Computed values

When a cadmium-for-carbon substitution in tetragonal Ti2CN (I41/amd, #141) (chemically ordered alloy) is calculated with r2SCAN meta-GGA, the Bader charge of Cd is -0.42 e, the magnetic moment of Cd is 0 μB, the relaxation volume is 16.1 Å³, the shortest Cd-Ti distance is 2.41 Å, the shortest Cd-C distance is 3.02 Å and the shortest Cd-N distance is 3.04 Å.
When a cadmium-for-nitrogen substitution in trigonal niobium subnitride (P-31m, #162) (most favorable crystallographically distinct site) is calculated with r2SCAN meta-GGA, the Bader charge of Cd is -1.08 e, the magnetic moment of Cd is 0 μB, the relaxation volume is 23.4 Å³, the shortest Cd-Nb distance is 2.54 Å and the shortest Cd-N distance is 3.17 Å.